Computed values

Within r²SCAN, for the best-conducting or the mean polarisation, NbZrSi (Pnma) is found to have a lowest plasmon energy (best-conducting or mean polarization) of 18.59 eV. Ti6Si2B (P-62m) was studied in r²SCAN+rVV10, for the best-conducting or the mean polarisation, where its lowest plasmon energy (best-conducting or mean polarization) equals 18.64 eV. Within PBEsol, for the best-conducting or the mean polarisation, PtSr2 (Fm-3m) (wavelength: 633, thickness: 10) is found to have a lowest plasmon energy (best-conducting or mean polarization) of 2.74 eV. PdMg4Ca (Cmcm) was studied in r²SCAN, for the best-conducting or the mean polarisation, where its lowest plasmon energy (best-conducting or mean polarization) equals 9.86 eV. Within PBEsol, for the best-conducting or the mean polarisation, PtLi2Sb (F-43m) (wavelength: 800, thickness: 10) is found to have a lowest plasmon energy (best-conducting or mean polarization) of 1.98 eV. CdHgCa (P-6m2) was studied in r²SCAN, for the best-conducting or the mean polarisation, where its lowest plasmon energy (best-conducting or mean polarization) equals 1.98 eV.